Simulation summary

1. LiCu3Al4O8 in C2, -1.5% biaxial strain in the (010) plane: PBE0 theoretical energy band gap 3.63 eV
2. TaSbO5 in Cmcm, No. 63: DFT (PBEsol) (remark: doubtful) theoretical energy band gap 1.24 eV
3. AuVO2 in R-3m, No. 166: DFT (PBE) DOS within ~0.2 eV of E_F 0.460 states/eV per atom, average Fermi velocity 3.140 10⁵ m/s, spin polarisation of the electronic states near the Fermi level 83.05 %
4. γ-tin(II) fluoride in P4_12_12, No. 92: DFT-LDA theoretical energy band gap 3.13 eV
5. CuPt-ordered In2PAs, biaxial ε_∥ = +1%, (0001) plane: GFN1-xTB (tight binding) mean atomic volume 27.5 Å3/atom
6. LiZnB2 in P-6m2, at 6 GPa: DFT (r2SCAN) DOS within ~0.2 eV of E_F 0.132 states/eV per atom
7. PdSi in Pm-3m: DFT (r2SCAN) isotropic aggregate V_P 5.007 km s⁻¹, transverse sound velocity v_t of the polycrystalline aggregate 1.779 km s⁻¹, Debye temperature Θ_D from the average sound velocity 249.7 K
8. Ba2Bi2O2Se3 in C2/m, No. 12, uniaxial [010] strain of -1.5%: DFT (PBEsol) hole effective mass m_h* harmonically averaged over directions 0.562 m_0, ΔE vs. the undeformed cell 1.362 meV atom⁻¹, σ (uniaxial, tension positive) -1.063 GPa
9. InPS4 in I-4, No. 82, +2% (001) biaxial strain, out-of-plane dimension fixed: DFT (PBE) (remark: without LO-TO splitting) top zone-centre optical mode 520 cm^-1
10. InGaPAs in Cm, No. 8: DFT (PBEsol) mean atomic volume 23.9 Å3/atom
11. rock-salt NbC in Fm-3m, +1.6% biaxial strain in the (001) plane, other dimensions held: MEAM (force field) (remark: without LO-TO splitting) top zone-centre optical mode 540 cm^-1; vs experiment: unstrained NbC (Fm-3m): zone-centre TO phonon = 17 THz, or 567 cm⁻¹ (zone-centre optical mode, TO and LO not distinguished)
12. NbSSe in P-3m1, No. 164: PET-OMat-S (machine-learned potential) (remark: doubtful: it includes the strain energy of another functional's geometry) energy relative to the ordered P3m1 structure 5.166 meV atom⁻¹
13. Mn2IrPd in C2/m, No. 12, +2% (001) biaxial strain, out-of-plane dimension fixed: MACE-MPA-0 (machine-learned potential) ΔE vs. the undeformed cell 11.04 meV atom⁻¹, average of the two in-plane principal stresses (tension taken as positive) 5.794 GPa
14. WZrS4 in P-6m2, No. 187: DFT (PBEsol) (remark: doubtful) DOS within ~0.2 eV of E_F 0.177 states/eV per atom
15. PdAu2In3 in P3m1, No. 156, using the NiAu2In3 cell parameters: DFT (PBE) (remark: doubtful) DOS within ~0.2 eV of E_F 0.287 states/eV per atom
16. Sn6S5Se in P2/m, No. 10: DFT (r2SCAN) ΔH_f -0.39 eV per atom